Calculated properties

PBEsol gives ordered RbMgAs0.5Sb0.5 (space group P4mm) a reciprocal of the direction-averaged inverse hole effective mass of 0.508 m_0, a shear modulus (VRH average) of 15.62 GPa, a polycrystalline Young's modulus (Hill) of 38.38 GPa, a C11 of 57.56 GPa and a C12 of 7.82 GPa. r2SCAN+D3(BJ)-ATM gives NaBiSn2O6 (space group R3) an electron band mass of 0.74 m_0. HSE06 predicts that AlAg6 (space group C2/m) has a calculated bandgap energy of 0.0 eV. LDA predicts that CuLaMgP2 (space group P3m1) (remark: without LO-TO splitting) has a maximum zone-center phonon frequency (no LO-TO splitting) of 387 cm⁻¹. r²SCAN predicts that CuZn3 (space group I4/mmm) has a lowest zone-centre optic mode frequency (negative when imaginary) of 139.8 cm⁻¹. PBEsol predicts that ordered In0.75Al0.25Sb0.25As0.75 (space group Pmm2) has a formation energy of -0.2 eV/atom. BLYP predicts that InAuSc2 (space group P4/mmm) (at 1 GPa) has an electronic DOS in a window of about ±0.2 eV centered on the Fermi energy of 0.838 states/eV per atom. r²SCAN gives AlMoTi2N2 (space group Imm2) (at 4 GPa) a distance from Ti to its farthest first-shell neighbor of 2.085 Å and a volumetric change of -2.083 %. revTPSS gives Cd4Hg2Se4TeS (space group Cm) (remark: doubtful: it includes the strain energy of another functional's geometry) an energy relative to the composition-weighted average of Cd2HgSe2Te and Cd2HgSe2S in their Cm forms of 3.052 meV atom⁻¹. HSE06 gives Ga2AlSbO7 (space group Cm) a calculated lowest direct bandgap of 3.732 eV. r²SCAN predicts that NaHSe (space group P21/m) (remark: doubtful) has a reciprocal of the direction-averaged inverse hole effective mass of 0.711 m_0. PBEsol predicts that BaAl2Cd2 (space group I4/mmm) has an ab-plane ρ × λ of 12.30 10⁻¹⁶ Ω m², a c-axis resistivity scaling figure of merit (ρ_0λ) of 20.29 10⁻¹⁶ Ω m², a ν_H of 0.301, a polycrystalline longitudinal elastic wave velocity v_l of 3.788 km/s, a v_t (polycrystal) of 2.021 km/s and a θ_D from the mean sound velocity of 230.2 K.